Computed values

Q: What does HISS give for Ni replacing Hf in baddeleyite-type HfO2 (net spin 2 μB at charge -2 and 1 μB at charge -3) (remark: a lower electronic state was found; one vibration describes it poorly; such values missed their lab check)?
A: The S (q = -2, from the q = -3 geometry) is 58, the effective vibrational energy ħΩ of the charge -2 state along the -2/-3 configuration coordinate is 25 meV, the S (q = -3, from the q = -2 geometry) is 70 and the effective vibrational energy ħΩ of the charge -3 state along the -2/-3 configuration coordinate is 18 meV.

Task: estimate the HISS result for Sb replacing Si in α-quartz SiO2 (net spin 0 μB at charge +1 and 1 μB at charge 0) (remark: one vibration describes it poorly; such values missed their lab check).
Answer: S (q = +1, from the q = 0 geometry) 88, effective vibrational energy ħΩ of the charge +1 state along the +1/0 configuration coordinate 23 meV, S (q = 0, from the q = +1 geometry) 59, effective vibrational energy ħΩ of the charge 0 state along the +1/0 configuration coordinate 28 meV and emission FWHM at 0 K for hole capture in charge state 0 0.65 eV

Q: What does DD-r²SCAN give for As replacing Si in beta-Si3N4 (net spin 1 μB at charge 0 and 0 μB at charge -1, in a metastable form at charge -1) (remark: one charge is never the lowest (negative U); one vibration describes it poorly; such values missed their lab check)?
A: The S (q = 0, from the q = -1 geometry) is 36, the effective vibrational energy ħΩ of the charge 0 state along the 0/-1 configuration coordinate is 37 meV, the S (q = -1, from the q = 0 geometry) is 34, the effective vibrational energy ħΩ of the charge -1 state along the 0/-1 configuration coordinate is 36 meV, the free-to-bound emission linewidth at 0 K (electron capture in charge state 0) is 0.48 eV and the emission FWHM at 0 K for hole capture in charge state -1 is 0.57 eV.

Q: What does HSE give for a Ge-vacancy complex in Si (net spin 1 μB at charge -1 and 0 μB at charge -2, in a metastable form at charge -1) (remark: one vibration describes it poorly; such values missed their lab check)?
A: The S (q = -1, from the q = -2 geometry) is 20, the effective vibrational energy ħΩ of the charge -1 state along the -1/-2 configuration coordinate is 14 meV, the S (q = -2, from the q = -1 geometry) is 18, the effective vibrational energy ħΩ of the charge -2 state along the -1/-2 configuration coordinate is 17 meV and the emission FWHM at 0 K for hole capture in charge state -2 is 0.05 eV.

Q: What does DD-r²SCAN give for Br replacing O in alpha-Al2O3 (R-3c) (net spin 0 μB at charge +1 and 1 μB at charge 0) (remark: one charge is never the lowest (negative U); one vibration describes it poorly; from an extrapolated curve; such values missed their lab check)?
A: The S (q = 0, from the q = +1 geometry) is 74.

Q: What does HISS give for an O-site vacancy in InGaZnO4 (P2/m) (with its cations ordered, on the O site with 3 In + 1 Zn neighbours at a mean 2.12 Å, net spin 1 μB at charge +1 and 0 μB at charge 0, in a metastable form at charge 0) (remark: one charge is never the lowest (negative U); one vibration describes it poorly; such values missed their lab check)?
A: The S (q = +1, from the q = 0 geometry) is 62, the effective vibrational energy ħΩ of the charge +1 state along the +1/0 configuration coordinate is 19 meV, the S (q = 0, from the q = +1 geometry) is 45, the effective vibrational energy ħΩ of the charge 0 state along the +1/0 configuration coordinate is 18 meV and the emission FWHM at 0 K for hole capture in charge state 0 is 0.44 eV.